Calculated properties

## amorphous SiO2 with 4.1 OH per nm², reaction [C4H10O3P]* + Mo(PhEt)2 → [C4H10O3P]Mo(PhEt)* + PhEt (Mo(PhEt)2 = bis(ethylbenzene)molybdenum) at a full inhibitor layer of butylphosphonic acid (bound by BuPO3H2 + OH* → PC4H10O3* + H2O; 3.4 per nm²), less one molecule per cell,, 1.45 nm² cell, gas at 10 Pa
transition-state theory on HSE06-D3(BJ)//r2SCAN+rVV10 results
remark: not checked against measurements; no saddle was found; one patch of a glass that a learned potential made; the products lie above the transition state; the slab has a lower form; with estimated vibrations
log10 of the reaction probability per collision (250 °C): -26.7